DFT results

Formula, Symmetry, Method, Calculated bandgap energy [eV]
As2 Ga3 In2 P3, R3m, HSE06, 1.0